MgY4Te5 [I4/m]; GGA-PBEsol; C33 149.4 GPa; C44 14.15 GPa; Hill-averaged Poisson ratio 0.327; longitudinal wave speed cL in a polycrystal 3.948 km s⁻¹; isotropic aggregate VS 2.001 km s⁻¹; θD from elastic constants 220.7 K
HfMoN [P4/nmm]; GGA-PBEsol; C33 503.4 GPa; C44 123.5 GPa; Hill-averaged Poisson ratio 0.260; longitudinal wave speed cL in a polycrystal 6.234 km s⁻¹; isotropic aggregate VS 3.551 km s⁻¹; θD from elastic constants 500.9 K
AsSCl [P3m1]; HSE06+D3(BJ); C33 36.00 GPa; C44 10.82 GPa; Hill-averaged Poisson ratio 0.276
In2CrAlO6 [R3]; r²SCAN; C33 253.5 GPa; C44 101.7 GPa; largest atomic spin magnetic moment 2.567 Bohr magnetons; Hill-averaged Poisson ratio 0.280